Calculated properties

r2SCAN-D4//ωB97X-D3(BJ) gives gaseous ZrCp(OH)⁻ (quartet, anion of: (cyclopentadienyl)(hydroxo)zirconium) (remark: a ground state's spin is unsure) an electronic energy of the doublet relative to the quartet of 0.05 eV.
ωB97M-V//r2SCAN+rVV10 predicts that the etch step (*Ge)2(*GeF)SiF + F2(g) → (*Ge)2SiF2 + *GeF2 (F2 breaking the Si-Ge dimer bond; Ge in place of three of the site's Si neighbours) on Si(100)-(2×1):F with one F on each dimer atom (surface unit cell of 1.18 nm²) (remark: not checked against measurements) has a reaction energy (from the separated reactants to the product) of -7.75 eV.
r2SCAN meta-GGA gives Mg_{Hf} in monoclinic HfO2 in P21/c (total spin moment of 1 μB in the -1 charge state and 0 μB in the -2 charge state) (remark: one charge is never the lowest (negative U)) a mass-weighted displacement ΔQ between the charge states (-1/-2) of 2.43 amu^½ Å and a largest displacement of an atom between the charge states (-1/-2) of 0.13 Å.
ωB97M-V/SMD//B3LYP-D4 predicts that Si-Si oxidation in SiH2(OH)-Si(SiH3)2GeH3 (SiGe model cluster) by H2O2(aq) (reactants plus 3 explicit H2O, etchant conc. 1 M, multistep oxidative route) (remark: this method missed its lab check) has a gas-phase electronic part of the Gibbs energy barrier at 25 °C of -21.8 kJ/mol, a continuum solvation part of the Gibbs energy barrier at 25 °C of 47.7 kJ/mol, a zero-point part of the Gibbs energy barrier at 25 °C of 2.9 kJ/mol, a thermal enthalpy part of the Gibbs energy barrier at 25 °C of -1.9 kJ/mol and an entropic (-TΔS) part of the Gibbs energy barrier at 25 °C of 58.7 kJ/mol.